First-principles data

In2O3 [Pbcn] by DFT-LDA (remark: doubtful: it includes the strain energy of another functional's geometry) -> ΔE (vs. Ia-3 phase) 31.43 meV/atom